DFT results

formula & case & theory & remark & QCC C_Q for In-115 [MHz] \\
\hline
amorphous InGaZnO4 of low density (5.24 g/cm³) & In atom (bonded to 5 O; 2.73 Å from the defect) at interstitial H (charge +1; as a hydroxyl; nearest metals In at 2.6 Å, In at 2.7 Å, In at 2.7 Å, Zn at 2.7 Å and Zn at 3.6 Å) & LAK on r2SCAN geometries & such values missed their lab check, which had only other elements; a learned potential made the glass & 200 \\